Al6CoNi3Ru2 (#65), (010)-oriented surface, 18.7-Å-thick slab / PBEsol (remark: doubtful: it includes the strain energy of another functional's geometry) / surface energy 2.22 J/m2
Se4SnTa (#10), two-dimensional crystal, 1-layer / PBE+D3(BJ) / cleavage energy 0.44 J/m2
HfN (P63/mmc), (10-10) surface, 10.8 Å film / WC / density of states within about 0.2 eV of the Fermi level 0.375 states/eV per atom
Ge7SiSn2 (#44) / PET-OMat-S (machine-learned potential) / energy of formation 0.05 eV/atom
CGe3Si2 (#156), Ga replacing Si (Ga_Si) (site 1 of 2), substituted fraction x = 1/8 / PBEsol / density of states within about 0.4 eV of the Fermi level 0.123 states/eV per atom
La2O6S (#15), (001)-oriented surface, 15.9-Å-thick slab / PBE / ionization energy 4.73 eV
Al3AuLa (#107), Pt replacing Au (Pt_Au), substituted fraction x = 1/5 / PBE / substitution energy -0.96 eV
SrHfNb2O8 (Cm) / PBE (remark: doubtful) / mean electron mass 1.50 m_e
Ba2Ca5 (#12), (100)-oriented surface, 13.1-Å-thick slab / PET-OMat-S (machine-learned potential) / surface energy 0.33 J/m2
Ga2SeS (R3m) / PBE+D3(BJ) / volume 22.9 Å³/atom
WMoS3Te (P3m1), neutral W vacancy, 24-atom cell, from the pure elements / rev-vdW-DF2 / defect formation energy 3.08 eV
ZrTaS4, neutral S-on-Ta antisite in a sheet, 36-atom cell, from the pure elements / PW91 (remark: doubtful: it includes the strain energy of another functional's geometry) / defect formation energy 4.87 eV
lonsdaleite (C) (P63/mmc), (10-10) surface, 6.5 Å film, hydrogen-capped / PBE+D3(BJ) / calculated band gap 2.29 eV; vs observed: C (diamond, Fd-3m): band gap 5.45 eV (undoped)
NbAsP (C2/m) / PBE / energy of formation -0.62 eV/atom
SnCuO2 (P4mm), Cd substituting for Cu, 1 in 8 / r²SCAN (remark: doubtful) / density of states within about 0.4 eV of the Fermi level 0.312 states/eV per atom
Mo3V (#65), (010)-oriented surface, 8.8-Å-thick slab / PBE (remark: doubtful: it includes the strain energy of another functional's geometry) / surface energy 2.75 J/m2